Simulation summary

HISS+SOC run on rhombohedral BiSrRaAsO6 [#146], on the lattice of BaSrBiAsO6 finished: theoretical smallest direct gap = 4.169 eV
BEEF-vdW run on tetragonal SnPd6Ta [#123] finished: volume = 16.4 Å³ per atom
GFN1-xTB (tight binding) run on monoclinic ordered Ge0.25Si0.75 [#10], -0.5% biaxial strain in the (010) plane finished: volume = 22.4 Å³ per atom
WC run on HfNb3C4 [Pm-3m] finished: density of states within about 0.2 eV of the Fermi level = 0.320 states/eV per atom
DFT-PBEsol run on trigonal CoSrO6Cl [#149] finished: elastic constant C13 = 55.85 GPa, elastic constant C33 = 163.2 GPa, elastic constant C44 = 46.74 GPa, Poisson's ratio (Hill average) = 0.285, longitudinal speed of sound in a polycrystal = 6.703 km/s, transverse speed of sound in a polycrystal = 3.678 km/s
optB88-vdW run on orthorhombic ordered SrSe0.8Te0.2 [#71], +1.2% uniaxial strain along [001] finished: volume = 32.2 Å³ per atom
GAM run on La2AsSb [R-3m] finished: theoretical band gap = 0.00 eV
DFT-PBEsol run on Ca4Pd4MgZn [C2/m] finished: density of states within about 0.2 eV of the Fermi level = 0.402 states/eV per atom, shear modulus (Hill average) = 28.42 GPa, Young's modulus (Hill average) = 74.46 GPa, Poisson's ratio (Hill average) = 0.310, longitudinal speed of sound in a polycrystal = 4.431 km/s, transverse speed of sound in a polycrystal = 2.326 km/s
rev-vdW-DF2 run on Rb4Li2BiSb [Amm2], -3% uniaxial strain along [001] finished: volume = 40.7 Å³ per atom
SG4 run on In3Se2S2 [C2/m], -1.5% biaxial strain in the (001) plane finished: theoretical band gap = 0.00 eV
SevenNet-0 (machine-learned potential) run on tetragonal CuRhIr2 [#119] finished: elastic constant C44 = 90.28 GPa, Poisson's ratio (Hill average) = 0.405, longitudinal speed of sound in a polycrystal = 4.592 km/s, transverse speed of sound in a polycrystal = 1.836 km/s, elastic Debye temperature = 258.2 K
DFT-PBEsol run on trigonal PtWS3Te [#156], on the lattice of VPtS3Te finished: theoretical band gap = 0.00 eV